{"compound": "low-density a-InGaZnO4 model with ρ = 5.53 g·cm⁻³", "system": "O atom (bonded to 2 In and 1 Ga; 3.05 Å from the defect) at interstitial H (charge -1; as a hydroxyl; nearest metals Ga at 2.6 Å, Ga at 2.7 Å, Zn at 2.8 Å, In at 2.9 Å and In at 3.0 Å)", "method": "r²SCAN", "remark": "not checked against measurements; a learned potential made the glass; metals trap two of the electrons, and in HSE06 such forms are almost never as stable as charge +1; includes a lasting rearrangement of the glass; without the cell's charged background, about 0.2 eV higher per unit of positive charge; with the core hole its sign may differ", "initial-state O 1s core-level shift (CLS) from the mean O binding energy in the defect-free film [eV]": 0.10, "initial-state chemical shift of the O 1s XPS binding energy from the same atom's defect-free value [eV]": -0.02}